First-principles data

Lu2Cr3O12 (Fddd, orthorhombic), Ag_{i}; r²SCAN (remark: may include the filling of a band); binding energy of a single interstitial Ag atom 0.03 eV
Rb4Tl2PbHg8CdS16 (F222, orthorhombic), Ag_{i}; r2SCAN+rVV10; binding energy of a single interstitial Ag atom -0.23 eV; relaxation volume of one Ag interstitial 22.7 Å^3
Hg2In8SnSe3S13 (R3m, rhombohedral), Ag_{i}; r2SCAN+rVV10 (remark: may include the filling of a band); binding energy of a single interstitial Ag atom -0.16 eV
barium hexafluoroplumbate (BaPbF6) (R-3, rhombohedral), Ag_{i}; r²SCAN; binding energy of a single interstitial Ag atom -1.26 eV; relaxation volume of one Ag interstitial 125.9 Å^3; total magnetic moment of the cell with one extra Ag atom relative to the pristine cell 1 μB
In4Se3S3 (I-4m2, tetragonal), Ag_{i}; r2SCAN+rVV10 (remark: may include the filling of a band); binding energy of a single interstitial Ag atom 0.10 eV